Simulation summary

Nb-site Rh in amorphous NbN, averaged over sites
functional: RPBE on r2SCAN geometries
remark: not checked against measurements; a learned potential made the glass; some hops end in hardly any well; sites were chosen for an easy hop of the host's atom
ΔE‡ for the hop into a neighboring Nb vacancy: 0.78 eV
relative activation energy for vacancy hopping vs Nb (barrier difference less binding): -0.53 eV